First-principles data

We ran GGA-PBE on the (100) surface of La₄N₂S₃ (Pnnm, No. 58) (thickness t = 13.6 Å) (remark: doubtful: the cells may differ in a second way, such as a distortion that only some of them made, so their differences needn't come from the stated change) and found that its surface energy is 1.01 J/m2.

We ran GGA-PBEsol on the (010) surface of GaAlS₃ (Cm, No. 8) (thickness t = 3.6 Å) and found that its surface energy is 0.44 J/m2.